Simulation summary

compound; space group; case; theory; remark; result
Y0.75Gd1.25O3; Ia-3; random alloy; r²SCAN; -; "mixing enthalpy 2.2 meV/atom; interaction parameter of mixing Ω_mix 0.024 eV per shared site; crystallographic density Dx 6.70 g/cm³; relative volume of mixing ΔV_mix/V_Vegard 0.0 %"
monoclinic MgAg3F6 (010); P21/c; outermost layer a half layer of F, subsurface a half layer of F, Ag, F, AgMg, F, Ag, 2 F, 2 F and Ag; r²SCAN; -; mean tensile surface stress (τ11 + τ22)/2 0.0 N/m
baddeleyite-type hafnium(IV) oxide; -; Ca–Y defect pair (Ca_Hf–Y_Hf); r²SCAN; the host may rearrange around Ca_Hf–Y_Hf(-1); (−/3−) defect level above the top of the valence band 0.83 eV
tetragonal Sn3La5O (100); I4/mcm; outermost layer La2Sn, subsurface LaSnO; r²SCAN; -; mean tensile surface stress (τ11 + τ22)/2 0.8 N/m